Task: estimate the DFT-HSE06 result for NiAs-type SnCu (P6_3/mmc) (+2% biaxial strain parallel to (0001)).
Answer: calculated energy band gap 0.0 eV

Q: What does DFT-r2SCAN give for ZnH2CdO2Cl2 (P3m1) (remark: without LO-TO splitting)?
A: The maximum zone-center phonon frequency (no LO-TO splitting) is 3738 1/cm.

Q: What does SCAN give for YScSeS (Pm) (remark: doubtful: it includes the strain energy of another functional's geometry)?
A: The E_mix (ref. YScSe2 and YScS2, both R3m) is 7.985 meV/atom.

Q: What does DFT-r2SCAN give for SrCa3Ni4C4 (I-42m)?
A: The D_calc is 4.177 g/cm³, the mean NN distance is 2.063 angstrom, the a is 5.078 angstrom, the lattice parameter c is 15.13 angstrom, the average distance from Ca to its 4 nearest neighbors is 2.584 angstrom and the average distance from Sr to its 4 nearest neighbors is 2.679 angstrom.

Q: What does DFT (LDA) give for Hg7Sn (Fm-3m)?
A: The mean atomic volume is 23 Å^3/atom.

Task: estimate the DFT-PBEsol result for TaRu2Co (P4/mmm) (remark: without LO-TO splitting).
Answer: maximum zone-center phonon frequency (no LO-TO splitting) 224 1/cm

Q: What does DFT-PBEsol give for KInO2 (P-3m1)?
A: The stiffness matrix element C33 is 203.1 GPa, the stiffness matrix element C44 is 23.84 GPa, the ν_VRH is 0.292, the speed of sound (longitudinal, polycrystalline) is 5.346 km/s, the speed of sound (shear waves, polycrystal) is 2.896 km/s and the Debye temperature (elastic) is 393.4 K.

Task: estimate the DFT-PBEsol result for WAlO4 (C2/m).
Answer: wavenumber of the lowest-lying optical phonon at the Brillouin zone centre (negative if imaginary) 155.6 1/cm